First-principles data

When La2Ga3 (Cmcm) is calculated with r2SCAN meta-GGA, the compression modulus is 59 GPa.
We ran r2SCAN meta-GGA on clinopyroxene CaZnGe2O6 and found that its hole eff. mass (18° from a) is 2.3 m_0, its hole effective mass m_h* at 18° from the (001) normal is 8.6 m_0 and its m_h* (∥ b) is 9.7 m_0.